| Formula | Space group | System | Functional | Remark | Result |
|---|---|---|---|---|---|
| (11-20) Zn$_2$InSbO$_6$ surface | R3 | against: water | HSE06, as a correction to r2SCAN+rVV10 | - | ionisation energy by HSE06 8.43 eV; electron affinity by HSE06 5.28 eV |
| scandium indium sulfide Sc$_2$In$_2$S | R-3m | (10-14) face | r2SCAN | - | work function 3.5 eV |
| calcium lanthanum antimonide CaLa$_2$Sb$_2$ | P4/mbm | (100) face | r2SCAN | on (100), with the saddle 0.82 eV below the gas | barrier to splitting gaseous H2O in r2SCAN 0.00 eV |
| PuPt$_5$ intermetallic | P6/mmm | (10-10) face | RPBE | - | adsorption energy of H by RPBE -0.74 eV |
| orthorhombic CeRu2B | No. 62 | - | r2SCAN | - | theoretical band gap 0.0 eV |
| thulium ruthenium boride TmRu$_3$B$_2$ | P6/mmm | - | r2SCAN | - | shear modulus 113 GPa; Young's modulus 293 GPa |
| CeIr$_3$ intermetallic | R-3m | - | r2SCAN | - | formation energy -0.7 eV/atom |
| L12 Fe3Ga | Pm-3m | (111) surface | r2SCAN | - | adsorption energy of whole H2O in r2SCAN -0.32 eV |
| Sc2SbS | R-3m | - | r2SCAN | - | density 4.75 g/cm³; energy above competing phases 76 meV/atom; cohesive energy 4.93 eV/atom; states at Fermi level 0.47 per eV per atom |
| BaGaN | C2/m | - | r2SCAN | - | largest atomic moment 0.17 μB; magnetisation 0.00 T; size of the spin polarisation at Fermi level 0.00 % |
| Rb2ZrTe3 | P21/c | - | HSE06 | - | theoretical least direct gap 0.84 eV; theoretical band gap with spin-orbit coupling 0.71 eV |
| Na3AlSe3 | P21/c | - | HSE06 | - | theoretical least direct gap 3.68 eV; theoretical band gap with spin-orbit coupling 3.49 eV |
| chalcostibite copper antimony disulfide | - | - | HSE06 | - | net magnetic moment 0.0 μB/atom |
| thulium molybdenum oxide TmMoO$_4$ | C2/c | - | r2SCAN | - | volume 12 Å³/atom |
| dysprosium erbium sulfide Dy$_2$Er$_3$S$_7$ | C2/m | - | r2SCAN | - | bulk modulus 87 GPa |
| Ba$_2$GeN | P2$_1$/c | - | r2SCAN+rVV10 | - | density 5.12 g/cm³; energy above competing phases 61 meV/atom; cohesive energy 4.03 eV/atom |